{"formula": "ordered Sn2CdS1.5Te1.5", "sg": "#156", "case": "constrained to the Sn4Ge2S3Te3 lattice", "xc": "PBEsol", "computed Eg [eV]": 0.00}
{"formula": "CrIr3", "sg": "P63/mmc", "case": "+2.25% uniaxial strain along [0001], other dimensions held", "xc": "r2SCAN", "computed Eg [eV]": 0.00}
{"formula": "LiLuS2", "sg": "#166", "xc": "DD-r2SCANH", "computed Eg [eV]": 3.52}
{"formula": "ordered Ge0.375Si0.625", "sg": "#25", "xc": "r2SCAN0", "computed Eg [eV]": 1.64}
{"formula": "SrFe2Se4", "sg": "#87", "xc": "HSE06", "computed Eg [eV]": 0.00}
{"formula": "HfMo2S8", "sg": "C2/m", "xc": "LDA", "computed Eg [eV]": 0.00}
{"formula": "Rb3NbTe4", "sg": "#217", "xc": "PBEsol", "computed Eg [eV]": 1.07}
{"formula": "C5H5BrClN", "sg": "#29", "case": "P = 2 GPa", "xc": "r2SCAN+D3(BJ)", "computed Eg [eV]": 3.02}
{"formula": "RbK2P", "sg": "#123", "case": "67% unlike-species pairs, P4/mmm ordering", "xc": "r2SCAN", "computed Eg [eV]": 0.00}
{"formula": "Cs2HgTe2", "sg": "#12", "xc": "PBEsol", "computed Eg [eV]": 1.44}
{"formula": "KPF6", "sg": "R-3", "xc": "HSE06", "computed Eg [eV]": 9.74}
{"formula": "Cd3HgS4", "sg": "Amm2", "case": "+1.5% biaxial strain in the (010) plane, other dimensions held", "xc": "DD-PBE0", "computed Eg [eV]": 1.52}
{"formula": "NiCo4Ge2", "sg": "#166", "case": "biaxially strained by +1.5% in the (0001) plane, cell otherwise fixed", "xc": "HISS", "computed Eg [eV]": 0.00}
{"formula": "Rb2TeBr2Cl2I2", "sg": "C2/m", "case": "-4.5% uniaxial strain along [010]", "xc": "GW (G0W0 from PBEsol)", "computed Eg [eV]": 3.24}
{"formula": "SrAgAs", "sg": "#187", "xc": "PBEsol", "computed Eg [eV]": 0.00}
{"formula": "C6H6BIO2", "sg": "P-1", "case": "at 1.5 GPa", "xc": "DD-r2SCANH", "computed Eg [eV]": 5.46}
{"formula": "TaPtNi2Al4", "sg": "R3m", "xc": "HSE06", "computed Eg [eV]": 0.00}
{"formula": "C22H25Br2NO2S2Sn", "sg": "#2", "xc": "RS-DDH", "computed Eg [eV]": 3.50}
{"formula": "MnBi2S4", "sg": "C2/m", "case": "spins alternating (001) planes", "xc": "GW (G0W0 from r2SCAN)", "computed Eg [eV]": 1.59}
{"formula": "C20H14N4", "sg": "P-1", "case": "at 1.5 GPa", "xc": "HSE06+D3", "computed Eg [eV]": 2.59}
{"formula": "Zr10CrW", "sg": "#2", "case": "under biaxial strain of -1.6% in the (001) plane", "xc": "HISS", "computed Eg [eV]": 0.00}
{"formula": "Ba5Bi2OS", "sg": "#123", "xc": "M06-SX", "computed Eg [eV]": 0.93}
{"formula": "NbS", "sg": "#187", "xc": "HSE06", "computed Eg [eV]": 0.00}
{"formula": "ordered Sn0.25Ge0.75P", "sg": "#166", "xc": "LDA", "computed Eg [eV]": 0.00}